Computed values

- InAlS2Se (Cmc21, #36): HSE06+D3 calculated band-gap energy 2.67 eV
- Zr3Au (P4/mmm, #123), substitutional Li impurity at the Au site, 1 in every 8 substituted: HSE06 D(E) averaged from about 0.4 eV below to about 0.4 eV above E_F 0.675 states/eV per atom